First-principles data

| formula | symmetry | case | method | remark | result |
|---|---|---|---|---|---|
| Ta4InC2As | #187 | neutral In on the As site, 32-atom cell | GGA-PBEsol | - | density of electronic states g(E) within roughly 0.4 eV on either side of the Fermi level 0.361 states/eV per atom |
| Ti5Pd3 | #123 | - | r²SCAN | - | lattice parameter a 2.923 angstrom; cell parameter along the c axis 14.83 angstrom |
| Na2ThP2 | P-3m1 | - | SevenNet-0 (machine-learned potential) | - | single-crystal elastic constant C44 28.68 GPa; Hill-averaged Poisson ratio 0.263; polycrystalline longitudinal sound velocity 4.144 km s⁻¹; isotropic aggregate V_S 2.350 km s⁻¹; Θ_D (elastic) 268.0 K |
| PtNiSb4 | P2/m | (110) surface, 9.5 Å film | WC | - | density of electronic states g(E) within roughly 0.2 eV on either side of the Fermi level 0.358 states/eV per atom |
| ordered BaS0.25Se0.75 | #166 | (11-20) slab, 11.5 Å film | SOGGA | - | electron affinity (EA) 2.24 eV |
| CaV4O8 | #1 | neutral vanadium monovacancy (site 2 of 4), 26-atom cell, from the pure elements | HSE | doubtful: it includes the strain energy of another functional's geometry | defect formation enthalpy ΔH_f 4.55 eV |
| Sc2RuZn2 | #139 | (1 0 1) slab, 9.4 Å film | r²SCAN | doubtful | density of electronic states g(E) within roughly 0.2 eV on either side of the Fermi level 0.364 states/eV per atom |
| PtS | #84 | Sn-for-S substitution, 1 in 16 | SevenNet-0 (machine-learned potential) | - | substitution energy E_sub 0.20 eV |
| Ru2B3 | #194 | Bi-for-Ru substitution, 1 in 16 | r²SCAN+SOC | - | density of electronic states g(E) within roughly 0.4 eV on either side of the Fermi level 0.284 states/eV per atom |
| La2Zn2AsSbO2 | #99 | In-for-Zn substitution, 1 in 8 | optB88-vdW | - | calculated energy gap between occupied and unoccupied states 0.000 eV |
| VPt3S8 | P-3m1 | Ta substituting for Pt (site 1 of 2), 1 in 9 | vdW-DF-cx | doubtful: a missing or small moment may come from starting with too little spin, or none | degree of spin polarisation around E_F 37.91 %; net μ_spin per cell 3.193 μB |
| TaNb2O6 | P42/mnm | (001) surface, 13.1 Å film | r²SCAN+D3(BJ) | - | density of electronic states g(E) within roughly 0.2 eV on either side of the Fermi level 0.365 states/eV per atom |
| Hf3N | #182 | - | GGA-PBEsol | - | density of electronic states g(E) within roughly 0.2 eV on either side of the Fermi level 0.420 states/eV per atom; G_H 83.35 GPa; VRH-averaged elastic modulus E 213.7 GPa; single-crystal elastic constant C11 270.0 GPa; single-crystal elastic constant C12 116.7 GPa; single-crystal elastic constant C13 99.23 GPa |
| Ta3Pd | #223 | - | GGA-PBEsol | - | bulk modulus 225 GPa |
| CaFe2SiP | I4mm | neutral Si vacancy, 25-atom cell | r²SCAN | doubtful | average outward displacement of the defect's nearest neighbors -0.138 angstrom; maximum atomic displacement in the host lattice 0.181 angstrom |
| Sr4N2BrI | #166 | P-for-N substitution, 1 in 8 | HSE | - | calculated largest gap near E_F 2.627 eV; calculated energy gap between occupied and unoccupied states 2.627 eV |